## Al3P2As in P3m1, uniaxial strain ∥ [0001]: +1.5%, transverse dimensions constant
GGA-PBEsol results
energy relative to the unstrained structure: 2.250 meV atom⁻¹
uniaxial stress (+ tensile, − compressive): 2.311 GPa